DFT results

* Cu2Ga2W3MoO16 [No. 1]: HSE06 calculated band gap E_g 4.26 eV
* AlGeTe [R-3m]: HSE06 calculated band gap E_g 1.28 eV
* Rb2Te3 [No. 71]: LDA calculated band gap E_g 0.60 eV
* Ag8Mo3O12(AsO4) [P-4m2]: r2SCAN calculated band gap E_g 0.00 eV
* Al5O6(AsO4) [No. 31]: G0W0 with spin-orbit coupling calculated band gap E_g 7.42 eV
* Tl8Mo3O20(SeO4) [No. 1]: HSE06 calculated band gap E_g 1.61 eV
* Na2Pd6SiH [No. 225]: r2SCAN calculated band gap E_g 0.00 eV
* Se5S [No. 5]: HSE06 calculated band gap E_g 2.10 eV
* Rb32AcTi7O31F [No. 1]: r2SCAN calculated band gap E_g 2.82 eV
* LuW2SiS7 [No. 149]: HSE06+D3 calculated band gap E_g 1.30 eV
* CdZnSi2P4 [No. 82]: r2SCAN calculated band gap E_g 1.71 eV
* Ba3Sr3Sc2Ir2O12 [No. 155]: HSE06 calculated band gap E_g 3.67 eV
* AgCd2AlO4 [No. 121]: r2SCAN calculated band gap E_g 0.27 eV
* Cs2Mo3O10 [No. 15]: an optimally tuned hybrid with spin-orbit coupling calculated band gap E_g 5.95 eV
* La2IrTa3O12 [No. 162]: r2SCANh calculated band gap E_g 3.49 eV
* NbSbO5 [No. 2]: HSE06 calculated band gap E_g 4.12 eV